According to PBEsol, Cs2TeCl4Br2 (space group I4/mmm) has a hole mass (harmonic mean over directions) of 1.460 m_e, a shear modulus (Hill average) of 6.17 GPa, a Young's modulus (Hill average) of 15.57 GPa, an elastic constant C11 of 19.76 GPa and an elastic constant C12 of 5.43 GPa.